First-principles data

Within PET-OMat-S (machine-learned potential), tetragonal Ga$_3$Rh$_2$Fe (space group P4/mmm) (remark: without LO-TO splitting) is found to have a highest-frequency Γ mode without LO–TO splitting of 252 cm-1.